Computed values

Formula	Case	Functional	Remark	Stable charge with the Fermi level at the VBM of Si [e]	Stable charge with the Fermi level at the CBM of Si [e]
near-interface V_Si in the HfO<sub>2</sub>/SiO<sub>2</sub>/Si(001) gate stack	1.7 Å into the Si from interface 1, the upper (001) face of Si against SiO2, at a site bonded to 4 Si	TASK	one site in one model; shallow levels aren't counted; a nearby site is lower; a lower state of another sort isn't counted; the defect moves or rebonds away from this site; includes a wider rearrangement of the stack	1	-1
interstitial Ti near the interface of SiO2 on Si(001) (model 2)	1.0 Å into the Si from interface 1, bonded to 3 O + 1 Si at charge +2, bonded to 3 O + 1 Si at charge -1	HSE06 hybrid DFT	one site in one model; shallow levels aren't counted	1	-1